Simulation summary

FeCo10Ni (space group Pmm2) / DFT-HSE06 (remark: doubtful: the cell isn't fully relaxed) / formation enthalpy: -0.1 eV/atom
Cs2AuIrCl6 (space group Fm-3m) / DFT-HSE06 / calculated direct band gap: 1.435 eV
BeMg3SeTe3 (space group Amm2) / HSE12s / calculated bandgap: 2.9 eV
MnP-type nickel monosilicide, +3.6% shear strain between [001] and [100] / HSEsol / calculated bandgap: 0.0 eV; vs experiment: unstrained NiSi (Pnma): band gap = 0 eV (metallic, no gap)
InAlGa6SrBa (space group Imm2), +1% biaxial strain in the (010) plane / PET-MAD-S 1.6 (machine-learned potential) / atomic volume: 23 A^3/atom
calcium plumbate (space group I4/mmm) / SevenNet-l3i5 (machine-learned potential) / formation enthalpy: -1.9 eV/atom
copper niobium sulfide (space group P-43m), on the lattice of Cu3VS4 / G0W0+BSE / binding energy of the first direct exciton: 0.378 eV / E_opt (first bright exciton): 2.945 eV / n(589 nm) with excitonic effects: 2.929
NbTaS5 (space group Immm) / DFT-r2SCAN / density of states within about 0.4 eV of the Fermi energy: 0.472 states/eV per atom
CoPd5Ni6 (space group Pmm2) / DFT-PBEsol / atomic volume: 12 A^3/atom
Cu3CdO4 (space group Pm-3n) / DFT-r2SCAN / reflectivity R(λ = 589 nm): 25.12 % / n(589 nm): 1.772 / extinction coefficient k at 589 nm: 1.335 / n(193 nm): 1.378 / extinction coefficient k at 193 nm: 1.463
strontium orthovanadate (space group C2), +0.8% biaxial strain in the (001) plane / DFT-PBEsol / maximum first-shell V–neighbour separation r_max: 1.720 Å / strain perpendicular to the (001) plane: -0.506 %
Tl3SeO4F (space group I4/mcm), +2.4% uniaxial strain along [001] / CHGNet 0.3.0 (machine-learned potential) / atomic volume: 20 A^3/atom
In3NaAs2Se2 (space group P-4m2) / SG4 / atomic volume: 29 A^3/atom
Ba3SSe2 (space group Immm), +3% shear strain between [001] and [100] / DFT-PBEsol / harmonic average of the effective mass of holes over crystal directions: 0.484 m_0 / total energy per atom referenced to zero strain: 3.941 meV per atom / stress in shear: 1.236 GPa
SrBaSTe (space group R3m) / DD-r2SCANH+SOC / calculated direct band gap: 3.402 eV
CrAgRb2I6 (space group P-3m1), no spin / DFT-r2SCAN / atomic volume: 39 A^3/atom